DFT results

crystal & space group & theory & formation energy per atom [eV/atom] \\
\hline
V$_3$GeS$_4$O & P$\bar{6}$m2 & DFT-PBE & -0.56 \\